Rh in place of one Si atom 0.6 Å below the Si-terminated C54-TiSi2(111) surface, axes a < b < c, Rh relaxes off the site / rev-vdW-DF2 (remark: the clean surface is partly reconstructed; metastable, as a structure with a displaced host atom lies lower) / height of the rhodium atom over the uppermost atoms of the pristine surface -1.66 Å / Rh displacement from the ideal lattice site 1.07 Å / minimum Rh–Si interatomic distance 2.27 Å / minimum Rh–Ti interatomic distance 2.56 Å / Bader charge on Rh -1.66 e / maximal displacement magnitude among host atoms 0.32 Å